Computed values

When Sr2HfFeO6 (strontium hafnium iron oxide) (Fm-3m) is calculated with LAK, the ΔE_f is -2.94 eV per atom. We ran PBEsol on the Rh-Ni-Cu-Al compound RhNiCuAl3 (P4mm) and found that its ΔE_f is -0.66 eV per atom. We ran PET-OMat-S (machine-learned potential) on BaPd2PAs (P4mm) and found that its ΔE_f is -0.77 eV per atom. We ran PBE on Ge2SiN4 (Cc) (remark: doubtful) and found that its ΔE_f is -0.25 eV per atom.